Sn_W substitutional defect in amorphous WSi2, mean over sites / PBEsol on r2SCAN geometries (remark: not checked against measurements; a learned potential made the glass; some hops differ from the host atom's; only 2 sites gave a value; sites were chosen for an easy hop of the host's atom) / binding energy to a neighboring W vacancy (positive = attractive) 0.48 eV / ΔQ relative to W self-diffusion (ΔE_m − E_b, vacancy mechanism, E_b > 0 for attraction) -1.93 eV
(100) facet of LiF, ligand transfer F* + SiCl4 → Cl* + SiFCl3, which hands Cl to a top Li atom (originally bonded to 5 F), 1.18 nm² cell / RPBE//r2SCAN+rVV10 (remark: not checked against measurements) / adsorption energy before reaction (negative if bound) 0.27 eV / ΔE_r from isolated reactants to desorbed products -0.02 eV / ΔE_rxn (separated reactants → adsorbed products, before desorption) 0.16 eV / desorption energy (E_des) of the gas-phase product -0.18 eV
NH3-assisted hydrolysis of the Si–N bond in the silicon oxynitride cluster model Si(OSiH3)2(NH2)-NHSiH3 in aqueous solution, 3 further explicit waters, etchant at 1 mol/L, an alternative to the lowest path found, associative path / ωB97M-V/SMD//B3LYP-D4 (remark: this method missed its lab check; ωB97M-V's Si-N barriers are far below those from measured etch rates) / Gibbs free energy of activation ΔG‡ at 25 °C for the greatest climb from the reactants or any previously reached minimum 52.9 kJ/mol
reaction 9 Cu(P(CH3)3)Cp(g) + 7 Al(CH3)3(g) → Cu9Al4(s) + 3 Al(CH3)2Cp(g) + 6 CpH(g) + 9 P(CH3)3(g) + 15/2 C2H4(g) + 9/2 H2(g) / optB88-vdW//rev-vdW-DF2 (remark: this method missed its lab check, putting depositions too far uphill) / electronic reaction energy ΔE_r 1.12 eV / ΔG_rxn (200 °C, each gas at 1 bar) -7.16 eV / ΔG_rxn (300 °C, each gas at 1 bar) -8.64 eV / ΔG_rxn (400 °C, each gas at 1 bar) -10.08 eV
SiI3 adsorbed on the O-precovered (7.7 nm⁻²), Co/Si-terminated CoSi(100) surface, 1.17 nm² cell / RPBE//rev-vdW-DF2 (remark: the same calculation in rev-vdW-DF2 missed its lab check on clean surfaces; the surface itself rearranges; the layer rearranges into a lower form than its reference; an adsorbed state may be short-lived; the layer has a lower arrangement that the search missed) / change in adsorbate binding energy from the clean surface (positive = weakened, negative = strengthened) 0.51 eV
non-crystalline Ga2O3, O atom (bonded to 3 Ga; 3.94 Å from the defect) at an O vacancy holding two H (charge +2; as one H on metal and a hydroxyl; the missing O was bonded to 3 Ga; nearest metals Ga at 1.8 Å, Ga at 1.9 Å, Ga at 2.3 Å, Ga at 3.0 Å and Ga at 3.7 Å) / LAK on r2SCAN geometries (remark: such values missed their lab check; a learned potential made the glass) / ¹⁷O quadrupole coupling constant (C_Q) 5.24 MHz
ZnEt2 adsorbed on bare monoclinic ZrO2(001), coverage 0.93 per nm², intact / r2SCAN+rVV10 (remark: the surface is metastable, as it has a lower form) / shortest C(adsorbate)-Zr(surface) bond length 2.54 angstrom / shortest H(adsorbate)-Zr(surface) bond length 2.34 angstrom / shortest Zn(adsorbate)-O(surface) bond length 2.05 angstrom / largest adsorption-induced change in Zn-C bond length 0.175 angstrom / largest adsorption-induced change in C-H bond length 0.024 angstrom
NH2/H-terminated AlN(10-10) (one NH2 on each surface Al, one H on each surface N), band of the Hf-N stretch of N bonded to two C and Hf (mixed with the rock of CH3 bonded to N; rock of CH3 bonded to C; one mode per cell) at the reacting site after the step N-H* + Hf(NEtMe)4 → N-Hf(NEtMe)3* + HNEtMe, 0.9 nm² cell / GGA-PBEsol (remark: the product may have lower forms) / ⟨d⟩ of the stretching bonds 2.095 angstrom
a-In-Zn-O (cation ratio In:Zn = 1:5), Zn atom (bonded to 4 O at 1.94 to 2.04 Å) (the higher in coupling of 2 such), defect-free, quenched sample 3 / r2SCAN meta-GGA (remark: such values missed their lab check; a learned potential made the glass) / electric quadrupole interaction constant C_Q(⁶⁷Zn) 23.7 MHz / asymmetry η_Q of the quadrupole coupling tensor 0.04
elementary step CH3OH* → CH2OH* + H* on the Ru(10-15) surface precovered by 2.4 Me-amd nm⁻², 1.69 nm² cell, Me-amd: N,N'-dimethylacetamidinate / r2SCAN+rVV10//rev-vdW-DF2 (remark: the same calculation in rev-vdW-DF2 missed its lab check on clean surfaces' barriers; the clean surface's cell may differ in width) / transition-state energy relative to that on the clean surface, both referenced to the gas phase 0.56 eV
gaseous Ru(CO)4(NMe3), name: tetracarbonyl(trimethylamine)ruthenium / G0W0@ωB97X-D3(BJ)//ωB97X-D3(BJ) (remark: not checked against measurements) / BE of occupied level 7 (levels counted from the highest, degeneracies grouped) 14.7 eV / BE of occupied level 8 (levels counted from the highest, degeneracies grouped) 15.1 eV / BE of occupied level 9 (levels counted from the highest, degeneracies grouped) 15.2 eV / BE of occupied level 10 (levels counted from the highest, degeneracies grouped) 15.6 eV / BE of occupied level 11 (levels counted from the highest, degeneracies grouped) 17.0 eV / BE of occupied level 12 (levels counted from the highest, degeneracies grouped) 17.4 eV
an extra Ni atom in amorphous SrTiO3, charge +1, Fermi level at mid-gap, mean over cells' lowest sites / DD-PBE0 on r2SCAN geometries (remark: not checked against measurements; a learned potential made the glass) / incorporation energy relative to an isolated Ni atom -3.49 eV
glassy As2Se3, reaction As-As + HF → As-F + H-As of one molecule with one As-As bond, at one 2.52 Å bond picked as typical, with the attacked As bonded to 2 Se and 1 As, and the leaving As to 2 Se and 1 As at angles of 93° and 106° to the bond / r2SCAN+rVV10 (remark: a learned potential made the glass; the highest of 3 saddles; a higher saddle may lie on the way) / ΔE_ZPE at the TS (vs. free gas + empty glass) -0.07 eV
anatase (titanium dioxide), Co on the Ti site, net spin 3 μB at charge 0 and 4 μB at charge -1, in a metastable form at charge 0 / HSE06 hybrid DFT (remark: the same atoms are lower as another defect; a lower electronic state was found; such values missed their lab check) / relaxation energy in charge state 0, from the equilibrium geometry of charge state -1 0.97 eV / electron–phonon coupling strength (Huang–Rhys factor) in charge state 0, from the geometry of charge state -1 20 / effective phonon energy ħΩ in charge state 0, along the 0/-1 configuration coordinate 41 meV / relaxation energy in charge state -1, from the equilibrium geometry of charge state 0 1.12 eV / electron–phonon coupling strength (Huang–Rhys factor) in charge state -1, from the geometry of charge state 0 33 / effective phonon energy ħΩ in charge state -1, along the 0/-1 configuration coordinate 28 meV
SiHCl3* → SiHCl2* + Cl* on F-precovered, Si-terminated NbSi2(10-12) (16.3 F/nm²), 1.53 nm² cell / RPBE//rev-vdW-DF2 (remark: the layer has a lower arrangement that the search missed; the barrier may be too high, as the path starts above the reactants' lowest state; the surface itself rearranges; the layer rearranges into a higher form than its reference, and a lower one may exist; may include a further rebuilding of the surface) / transition-state level on the energy profile, with the gas-phase reactant as zero 5.76 eV
H2O2/NH3 oxidation of the Ge-Ge bond in Ge(OH)3-GeH3, a cluster model of germanium, in water, 3 further explicit waters, etchant at 1 mol/L, its parts already together, multistep oxidation / ωB97M-V/C-PCM//B3LYP-D4 (remark: this method missed its lab check; probably too high, as this functional overestimates saddles with a long O-O bond; ωB97M-V's barriers for Ge and SiGe are far above those from measured etch rates) / Gibbs free energy of activation ΔG‡ at 25 °C for the greatest climb from the reactants or any previously reached minimum 100.9 kJ/mol / log10 of the reaction rate per bond in 1/s from the Eyring equation at 25 °C with the preassociated etchant complex at 1 M -4.9
bilayer of GaSe-type Ga2SSe (Se-Ga-Ga-S from the bottom) on HfS2 sliding from AbC AccA to AbC BaaB stacking, sites lettered from the bottom, anions in capitals, strained to a common lattice / optB86b-vdW (remark: not checked against measurements) / lattice constant a 3.648 angstrom / electrostatic potential step change (top − bottom, in vacuum) -69.4 mV / 2D ferroelectric polarization (half the magnitude of the out-of-plane dipole change per area on switching) 0.307 pC/m
bond cleavage in SiH3CH3* giving SiH2CH3* + H* on Si-terminated C54-TiSi2(111) after preadsorption of 10.3 Cl atoms nm⁻², 1.36 nm² cell / RPBE//rev-vdW-DF2 (remark: the layer has a lower arrangement that the search missed; the barrier may be too high, as the path starts above the reactants' lowest state; the surface itself rearranges; counts from the reactant's rearranged layer; the top may be too high, as its layer is in a higher form than the reactant's; may include a further rebuilding of the surface) / transition-state level on the energy profile, with the gas-phase reactant as zero 2.42 eV
a-Ga-Zn-O (cation ratio Ga:Zn = 2:1), Ga atom (bonded to 4 O; 3.89 Å from the defect) at interstitial H (charge -1; as a hydroxyl; nearest metals Ga at 2.3 Å, Zn at 2.4 Å, Ga at 2.5 Å, Ga at 2.5 Å and Zn at 2.7 Å) / r2SCAN meta-GGA (remark: not checked against measurements; a learned potential made the glass; metals trap two of the electrons; includes a lasting rearrangement of the glass; without the cell's charged background, about 0.2 eV higher per unit of positive charge; with the core hole its sign may differ) / Ga 1s BE shift (initial state only) vs. mean Ga BE of the defect-free film 0.35 eV / change in the atom's initial-state Ga 1s binding energy on introducing the defect 0.27 eV
BAs [F-43m], in tension along [210], other stresses relaxed / r2SCAN meta-GGA / transverse strain ε_[001] under an applied tensile strain of 15% -3.1 % / transverse strain ε_[001] under an applied tensile strain of 17.5% -3.7 % / transverse strain ε_[001] under an applied tensile strain of 20% -4.6 % / transverse strain ε_[001] under an applied tensile strain of 22.5% -5.4 % / transverse strain ε_[001] under an applied tensile strain of 25% -6.3 % / transverse strain ε_[001] under an applied tensile strain of 27.5% -7.6 %
non-crystalline InGaZnO4, O atom (bonded to 1 In and 2 Ga; 3.14 Å from the defect) at an O vacancy holding one H (charge -1; as H on metal; the missing O was bonded to 2 Ga and 1 Zn; nearest metals Ga at 1.5 Å, Ga at 1.5 Å, Zn at 2.0 Å, Zn at 3.8 Å and In at 3.8 Å) / HSE06 on r2SCAN geometries (remark: such values missed their lab check; a learned potential made the glass; metals trap two of the electrons, and in HSE06 such forms are almost never as stable as charge +1) / ¹⁷O quadrupole coupling constant (C_Q) 5.91 MHz
Pd on Nb's site in amorphous NbN, mean over sites / r2SCAN meta-GGA (remark: not checked against measurements; a learned potential made the glass; some hops end in hardly any well; only 2 sites gave a value; sites were chosen for an easy hop of the host's atom) / migration barrier into a neighboring Nb vacancy 0.10 eV
c-boron phosphide, Cr on the B site, charge -1 / HSE06 (partly with r2SCAN force constants) + T-matrix (remark: not checked against measurements; from a small supercell, whose images affect the defect strongly) / lowest resonance frequency of phonon scattering from scattering phase shifts, sharp and broad resonances alike 5.4 THz
regular O atom near the interface of amorphous Al2O3 on SnO(001), 2.6 Å into the amorphous Al2O3 from interface 2, total charge +1, reaction: O-H → H on another O, sought towards the channel's middle / r2SCAN+rVV10 (remark: one path at one site in one model; not checked against measurements) / forward activation energy 0.03 eV / reverse barrier 1.18 eV / reaction energy, ΔE -1.15 eV
protolysis RuOF4 + HN(CH3)2 → RuO(N(CH3)2)F3 + HF (gas phase) / CCSD(T)//ωB97X-D3(BJ) (remark: the same calculation in ωB97M-V missed its lab check on transition metals' reaction enthalpies) / Δ_rH(298 K) -130.9 kJ/mol
gaseous TeO, name: tellurium monoxide / binary-encounter-Bethe (BEB) theory on G0W0 levels//ωB97X-D3(BJ) (remark: not checked against measurements) / rate coefficient for ionization by electron impact (Maxwell–Boltzmann distribution, k_BT_e = 2 eV) 2.6e-16 m³/s / rate coefficient for ionization by electron impact (Maxwell–Boltzmann distribution, k_BT_e = 3 eV) 1.9e-15 m³/s / rate coefficient for ionization by electron impact (Maxwell–Boltzmann distribution, k_BT_e = 5 eV) 1.1e-14 m³/s / rate coefficient for ionization by electron impact (Maxwell–Boltzmann distribution, k_BT_e = 10 eV) 5.1e-14 m³/s
Ge(100)-(2×1), with one OH and one H on each dimer, and every OH on the same side of the row, Al atom (in C4H10AlO; bonded to O and C, and to 2 O of the surface) of the adsorbed product of the step O-H* + AlMe2(OiPr) → O-AlMe(OiPr)* + CH4, coverage 0.78 per nm² / HSE06 ΔSCF on r2SCAN+rVV10 geometries (remark: not checked against measurements; the product may have lower forms) / Al 2p3/2 BE shift from Al coordinated to O and 2 C in dimethylaluminum isopropoxide (DMAI) vapor -1.65 eV
near-interface H_i at the GaN(0001)/Al2SiO5 interface, 2.8 Å into the amorphous Al2SiO5 from interface 2, the N face, (000-1), of GaN against Al2SiO5, bonded to 1 O at charge +1, bonded to 1 Al at charge -1, Fermi level at the VBM of GaN, against H2 molecules / HISS (remark: one site in one model; its depth differs with its charge; not checked against measurements) / formation energy (q = -1) 3.56 eV
glassy Y2Si2O7, one Ar atom, at one cell's lowest site, centred 2.48 Å from the nearest atom of the undisturbed glass, closest contact Ar to O 2.78 Å, at rest / r2SCAN+rVV10 (remark: a learned potential made the glass) / atoms-in-molecules (AIM) charge on argon -0.03 e / max. atomic displ. (host atoms) 0.36 angstrom / energy cost of deforming the glass 0.18 eV
amorphous indium gallium zinc oxide with an atomic ratio of In:Ga:Zn = 4:1:1, In atom (bonded to 6 O; to 4 O without the defect; 3.11 Å from the defect) at interstitial H (charge -1; as a hydroxyl; nearest metals In at 2.6 Å, In at 2.6 Å, In at 2.7 Å, Ga at 3.1 Å and In at 3.1 Å) / r2SCAN meta-GGA (remark: such values missed their lab check, which had only other elements; a learned potential made the glass; metals trap two of the electrons, and in HSE06 such forms are almost never as stable as charge +1; includes a lasting rearrangement of the glass) / ¹¹⁵In nuclear quadrupole coupling constant (C_Q) -259 MHz / asymmetry η_Q of the quadrupole coupling tensor 0.42
bare Mo(110), band of the antisymmetric C-H stretch of CH3 bonded to C (one mode per cell) at the reacting site before the step Et* + H* → C2H6 (earlier: C2H6 dissociates at a bond to H), 1.1 nm² cell / GGA-PBEsol (remark: not checked against measurements) / infrared band strength per cell for out-of-plane polarisation 0.0 km/mol
pre-reactive complex for gas-phase ligand exchange between RhF6 and BCl3 to form RhClF5 and BCl2F, quartet / ωB97X-D3(BJ) / Rh–F separation for the bond that undergoes scission in the reaction 2.15 angstrom / Rh–F Mayer BO (bond cleaved in the reaction) 0.23 / B–Cl separation for the bond that undergoes scission in the reaction 1.89 angstrom / B–Cl Mayer BO (bond cleaved in the reaction) 0.91 / Rh–Cl distance (bond formed in the reaction) 3.81 angstrom / Rh-Cl Mayer bond order (bond formed by the reaction) 0.00